Computed values

r2SCAN+rVV10 gives the band of the skeletal bend at N bonded to two C and Zr (mixed with the Zr-N stretch of N bonded to two C and Zr; one mode per cell) at the reacting site after the step Hf-O-H* + Zr(NMe2)4 → Hf-O-Zr(NMe2)3* + HNMe2 (earlier: HfCl4 binds at O-H and loses Cl as HCl, then H2O replaces the grafted group's Cl with OH, releasing HCl (three times)) on α-cristobalite SiO2(101) with 4.9 single silanols per nm² (1.6 nm² cell) (remark: the product may have lower forms) a share of the named motion in the band of 28 %.